EuCa3Zn2 in P4mm / HSE06 / frequency of the lowest Γ-point optical mode (negative values denote imaginary frequencies): 43.79 cm⁻¹
Fe6CoNi2Pd3 in C2/m / r²SCAN / V/N: 12.6 A^3/atom